Simulation summary

a-Si3N4 surface bearing 4.3 NH2 groups and 4.3 NH groups per nm², tetrakis(tert-butoxo)hafnium adsorbed on a full inhibitor layer of acetic acid (bound by AcOH + NH2* → C2H3O2* + NH3; 4.3 per nm²), 1.16 nm² cell | transition-state theory on HSE06-D3(BJ)//r2SCAN+rVV10 (remark: not checked against measurements; crowded by its periodic images; one patch of a glass that a learned potential made; the slab has a lower form; with estimated vibrations) | Arrhenius activation energy of molecular desorption (250 °C) 0.84 eV | log10 of the rate constant of molecular desorption in s⁻¹ (150 °C) 10.8 | log10 of the rate constant of molecular desorption in s⁻¹ (250 °C) 12.7
methylated a-SiO2 (SiOCH model) with 2.8 Si-CH3 and 1.4 OH per nm², butylamine adsorbed, 1.45 nm² cell | transition-state theory on optB88-vdW//r2SCAN+rVV10 (remark: not checked against measurements; one patch of a glass that a learned potential made; the slab may have a lower form) | Arrhenius activation energy of molecular desorption (250 °C) 1.14 eV | log10 of the rate constant of molecular desorption in s⁻¹ (150 °C) 4.3 | log10 of the rate constant of molecular desorption in s⁻¹ (250 °C) 6.9 | log10 of the rate constant of molecular desorption in s⁻¹ (350 °C) 8.7 | log10 of the rate constant of molecular desorption in s⁻¹ (450 °C) 9.9